Within DFT (PBEsol), substitutional Zr on the Hf site (Zr_{Hf}) in Hf3InN4 (#221) (1 of 24 replaced) (remark: doubtful) is found to have a ΔE_sub of -0.20 eV.
Within DFT (PBEsol), substitutional Hf on the Sc site (Hf_{Sc}) in ScInN2 (#166) (1 of 7 replaced) (remark: doubtful) is found to have a ΔE_sub of 0.85 eV.
Substitutional Se on the N site (Se_{N}) (site 5 of 6) in InGa3Al2N6 (#156) (1 of 18 replaced) was studied in PBE+D3(BJ) (remark: doubtful: it includes the strain energy of another functional's geometry), where its ΔE_sub equals 2.54 eV.
Substitutional Ga on the Si site (Ga_{Si}) (site 3 of 3) in BaSi2 (#62) (1 of 16 replaced) was studied in PBE+D4 (remark: doubtful: it includes the strain energy of another functional's geometry), where its ΔE_sub equals 0.41 eV.
Substitutional As on the C site (As_{C}) in Pb2CSe2 (#119) (1 of 5 replaced) was studied in PBE+D3(BJ), where its ΔE_sub equals -2.57 eV.
Substitutional As on the Ge site (As_{Ge}) (site 2 of 2) in SnSi4C3Ge2 (#8) (1 of 6 replaced) was studied in PET-OMat-S (machine-learned potential), where its ΔE_sub equals -0.17 eV.
Within PET-MAD-S 1.6 (machine-learned potential), substitutional I on the S site (I_{S}) (site 1 of 3) in In4SeS3 (#6) (1 of 12 replaced) (remark: doubtful: it relaxed to a cell whose proportions differ from the given one's by over 8%) is found to have a ΔE_sub of 0.73 eV.
Within PBE+D3(BJ), substitutional As on the S site (As_{S}) (site 2 of 3) in Cd5ZnS5Se (#3) (1 of 10 replaced) (remark: doubtful: it includes the strain energy of another functional's geometry) is found to have a ΔE_sub of 2.32 eV.
Within DFT-LDA, substitutional P on the Se site (P_{Se}) (site 4 of 4) in Hf2ZrSe4Te2 (#156) (1 of 16 replaced) (remark: doubtful: it includes the strain energy of another functional's geometry) is found to have a ΔE_sub of 1.57 eV.
Within TPSS, substitutional Se on the N site (Se_{N}) in zinc-blende GaN (1 of 16 replaced) (remark: doubtful: it includes the strain energy of another functional's geometry) is found to have a ΔE_sub of 2.63 eV.
Substitutional W (W_{Re}) in hexagonal close-packed Re (1 of 36 replaced) was studied in MACE-MPA-0 (machine-learned potential), where its ΔE_sub equals 0.48 eV.
Substitutional In on the Sn site (In_{Sn}) (site 1 of 2) in SnGeSiN4 (#6) (1 of 4 replaced) was studied in r2SCAN meta-GGA, where its ΔE_sub equals 1.56 eV.
Within DFT-LDA, substitutional As on the C site (As_{C}) in ScAlCO (#166) (1 of 8 replaced) (remark: doubtful: it includes the strain energy of another functional's geometry) is found to have a ΔE_sub of 0.90 eV.
Substitutional Sn on the Ga site (Sn_{Ga}) in GaBP2 (#160) (1 of 7 replaced) was studied in DFT-LDA (remark: doubtful: it includes the strain energy of another functional's geometry), where its ΔE_sub equals 1.77 eV.
Substitutional Cd on the Al site (Cd_{Al}) in InAlP2 (#115) (1 of 8 replaced) was studied in PBE+D3(BJ) (remark: doubtful: it includes the strain energy of another functional's geometry), where its ΔE_sub equals 1.79 eV.
Sr substituting for Ba in scheelite-type BaWO4 (I41/a) (1 in 4) was studied in DFT-LDA (remark: doubtful: it includes the strain energy of another functional's geometry), where its ΔE_sub equals -0.10 eV.
Substitutional Ba on the Sr site (Ba_{Sr}) in SrCuO2 (#63) (1 of 8 replaced) was studied in DFT (PBEsol) (remark: doubtful), where its ΔE_sub equals 0.39 eV.
Within RPBE+D3, substitutional Se on the S site (Se_{S}) in CdAl2S4 (#141) (1 of 16 replaced) (remark: doubtful: it includes the strain energy of another functional's geometry) is found to have a ΔE_sub of 0.56 eV.
Substitutional Zn on the Al site (Zn_{Al}) in InAlO3 (#155) (1 of 8 replaced) was studied in DFT (PBE), where its ΔE_sub equals 5.51 eV.
Within PBE+D3, substitutional Zn on the Ga site (Zn_{Ga}) in InGa2As2Sb (#8) (biaxially strained by -1% in the ordered crystal's own (001) plane, 1 out of 10) (remark: doubtful: it includes the strain energy of another functional's geometry) is found to have a ΔE_sub of 0.21 eV.
Within r2SCAN meta-GGA, substitutional Cl on the O site (Cl_{O}) in MnO (#166) (1 of 14 replaced) (remark: doubtful) is found to have a ΔE_sub of 4.48 eV.
Within r2SCAN meta-GGA, substitutional Sb on the Bi site (Sb_{Bi}) (7-fold site) in MnBi2Se4 (#2) (1 of 8 replaced) (remark: not the ground state) is found to have a ΔE_sub of 0.33 eV.
Within DFT-LDA, substitutional F on the N site (F_{N}) (next to 6 Ti) in Ti3HfCN3 (#123) (1 of 12 replaced) (remark: doubtful: it includes the strain energy of another functional's geometry) is found to have a ΔE_sub of -0.98 eV.
Within DFT-LDA, Zn substituting for Al in Al (I4/mmm) (1 in 36) (remark: doubtful: it includes the strain energy of another functional's geometry) is found to have a ΔE_sub of 0.17 eV.
Within DFT (PBEsol), substitutional Cl on the O site (Cl_{O}) (4-fold site) in Na4SeSO8 (#22) (1 of 16 replaced) is found to have a ΔE_sub of 1.59 eV.
Substitutional Bi on the Sn site (Bi_{Sn}) in VCo2Sn (#225) (1 of 8 replaced) was studied in DFT (PBEsol), where its ΔE_sub equals 1.78 eV.
Lu substituting for Th in ThBiSe (P4/nmm) (1 in 8) was studied in PET-MAD-S 1.6 (machine-learned potential), where its ΔE_sub equals 0.18 eV.
Within PET-MAD-S 1.6 (machine-learned potential), substitutional Zn on the Hg site (Zn_{Hg}) in CaHgBi (#216) (1 of 8 replaced) is found to have a ΔE_sub of 0.10 eV.
Substitutional Cu on the Zn site (Cu_{Zn}) (site 3 of 3) in Zn3In2S6 (#156) (1 of 9 replaced) was studied in PET-OMat-S+D3(BJ) (machine-learned potential), where its ΔE_sub equals 0.67 eV.
Substitutional K on the Ba site (K_{Ba}) in Ba2SrSi6 (#2) (1 of 8 replaced) was studied in DFT (PBE) (remark: doubtful: it includes the strain energy of another functional's geometry), where its ΔE_sub equals 1.34 eV.
Within PET-OMAD-S (machine-learned potential), P substituting for Te in zinc-blende CdTe (F-43m) (1 in 16) is found to have a ΔE_sub of 1.08 eV.
Substitutional I on the S site (I_{S}) in MgCo2S4 (#227) (1 of 16 replaced) was studied in DFT-LDA (remark: doubtful: it includes the strain energy of another functional's geometry), where its ΔE_sub equals 1.49 eV.